Calculated properties

formula, space group, case, method, remark, result
Al3Co4Mo, #123, -, DFT-PBEsol, -, mean density of states in a window of roughly ±0.2 eV centred on EF 0.466 states/eV per atom; spin polarization near EF 68.90 %; polycrystalline shear modulus in the Voigt-Reuss-Hill approximation 103.0 GPa; Young's modulus E in the Hill approximation 264.7 GPa; elastic modulus C11 366.1 GPa; elastic modulus C12 87.98 GPa
Ru5Mo, #189, -, DFT-PBEsol, -, mean density of states in a window of roughly ±0.2 eV centred on EF 0.780 states/eV per atom
Pd7Li, Fm-3m, on the lattice of Pd7Ni, DFT-HSE06, -, mean density of states in a window of roughly ±0.2 eV centred on EF 1.163 states/eV per atom
quaternary Heusler CoFeVSi, -, -, vdW-DF-cx, -, mean density of states in a window of roughly ±0.2 eV centred on EF 0.566 states/eV per atom; average Fermi velocity 1.870 10⁵ m/s; spin polarization near EF 84.27 %; largest on-site spin moment 1.043 μ_B
LaCaS2, #166, fixed CaYS2 cell, DFT (LDA), -, mean density of states in a window of roughly ±0.2 eV centred on EF 0.330 states/eV per atom; average Fermi velocity 6.500 10⁵ m/s
YNbGa, P4/nmm, on the lattice of YNbSi, DFT-PBEsol, -, mean density of states in a window of roughly ±0.2 eV centred on EF 0.850 states/eV per atom; free-carrier plasma energy averaged over all directions 3.805 eV; unscreened plasma energy in the basal plane 4.346 eV; ⟨ρλ⟩ (orientational average) 14.82 10⁻¹⁶ Ω m²; ρλ figure of merit for basal-plane transport 11.78 10⁻¹⁶ Ω m²
Ge6SiC, #160, uniaxial strain ε = -1% along [0001], DFT-r2SCAN, -, mean density of states in a window of roughly ±0.2 eV centred on EF 0.059 states/eV per atom; strain energy per atom 1.220 meV per atom; uniaxial tensile stress (negative in compression) -1.959 GPa
ZrFe2Ga, Fm-3m, on the lattice of TiFe2Ga, r2SCAN+SOC, "doubtful: a control may not isolate what it is meant to, or may not be quite as described", mean density of states in a window of roughly ±0.2 eV centred on EF 0.933 states/eV per atom; largest on-site spin moment 0.536 μ_B; maximum absolute local orbital moment 0.021 μ_B
NiP, #63, -, DFT-HSE06, -, mean density of states in a window of roughly ±0.2 eV centred on EF 0.285 states/eV per atom; average Fermi velocity 8.481 10⁵ m/s
GaCaN, #129, -, vdW-DF3-opt2, -, mean density of states in a window of roughly ±0.2 eV centred on EF 0.146 states/eV per atom
SbRh3, #221, -, DFT-PBEsol, -, mean density of states in a window of roughly ±0.2 eV centred on EF 0.622 states/eV per atom; average Fermi velocity 3.100 10⁵ m/s
SrZnGa, Imm2, -, r2SCAN+D3(BJ)+SOC, -, mean density of states in a window of roughly ±0.2 eV centred on EF 0.413 states/eV per atom
CuNiCo, #107, -, PBEsol+SOC, -, mean density of states in a window of roughly ±0.2 eV centred on EF 0.950 states/eV per atom; largest on-site spin moment 1.656 μ_B; maximum absolute local orbital moment 0.081 μ_B
NiYO3, #167, -, DFT-HSE06, -, mean density of states in a window of roughly ±0.2 eV centred on EF 0.258 states/eV per atom
GaRu2Y2, #71, -, DFT-PBEsol, -, mean density of states in a window of roughly ±0.2 eV centred on EF 0.791 states/eV per atom; polycrystalline shear modulus in the Voigt-Reuss-Hill approximation 36.83 GPa; Young's modulus E in the Hill approximation 100.2 GPa; Poisson's ratio (Hill) 0.360; polycrystalline longitudinal elastic wave velocity vl 4.688 km s⁻¹; polycrystalline transverse sound velocity 2.190 km s⁻¹
Cu4Hg, #87, uniaxial strain ε = +1% along [110], DFT-PBEsol, -, mean density of states in a window of roughly ±0.2 eV centred on EF 0.286 states/eV per atom; strain energy per atom 0.239 meV per atom; uniaxial tensile stress (negative in compression) 0.727 GPa
Sr2Pd3, Immm, -, BEEF-vdW, -, mean density of states in a window of roughly ±0.2 eV centred on EF 0.372 states/eV per atom
Zn2RuY, #139, -, optB88-vdW, -, mean density of states in a window of roughly ±0.2 eV centred on EF 0.369 states/eV per atom; average Fermi velocity 6.152 10⁵ m/s
RhZrHf4, #123, -, DFT-r2SCAN, -, mean density of states in a window of roughly ±0.2 eV centred on EF 0.933 states/eV per atom; free-carrier plasma energy averaged over all directions 3.928 eV; unscreened plasma energy in the basal plane 4.396 eV; Drude plasma energy ħω_p along the c axis 2.761 eV; ⟨ρλ⟩ (orientational average) 12.64 10⁻¹⁶ Ω m²; ρλ figure of merit for basal-plane transport 10.18 10⁻¹⁶ Ω m²
GaNiSrGe2, #107, fixed SrNiSnGe2 cell, DFT-r2SCAN, -, mean density of states in a window of roughly ±0.2 eV centred on EF 0.346 states/eV per atom; free-carrier plasma energy averaged over all directions 4.110 eV; unscreened plasma energy in the basal plane 3.926 eV; Drude plasma energy ħω_p along the c axis 4.456 eV; ⟨ρλ⟩ (orientational average) 20.48 10⁻¹⁶ Ω m²; ρλ figure of merit for basal-plane transport 22.46 10⁻¹⁶ Ω m²
MoNbSeTe3, #156, biaxially strained by -3% in the (0001) plane, rMGGAC, -, mean density of states in a window of roughly ±0.2 eV centred on EF 0.313 states/eV per atom; spin polarization near EF -10.97 %; largest on-site spin moment 0.508 μ_B
EuIrCuZn, R3m, -, DFT (LDA), -, mean density of states in a window of roughly ±0.2 eV centred on EF 2.194 states/eV per atom; average Fermi velocity 0.955 10⁵ m/s; spin polarization near EF 81.03 %; largest on-site spin moment 6.606 μ_B
Zr4Si2CN, #164, "-2.25% (0001) biaxial strain, out-of-plane dimension fixed", DFT-HSE06, -, mean density of states in a window of roughly ±0.2 eV centred on EF 0.272 states/eV per atom; strain energy per atom 19.54 meV per atom; average in-plane stress (tensile positive) -9.340 GPa
WZrC, #189, -, DFT-r2SCAN, -, mean density of states in a window of roughly ±0.2 eV centred on EF 0.711 states/eV per atom